Simulation summary

crystal  symmetry  system  theory  cell parameter a [angstrom]  length of lattice vector c [angstrom]  doped-site bond distance d_avg, averaged over the 2 nearest neighbours [angstrom]  ΔV_atom/V_atom [%]
AgCNO  R-3  As_N defect, 1 of 12 replaced  HSE06  16.12  5.787  1.698  2.168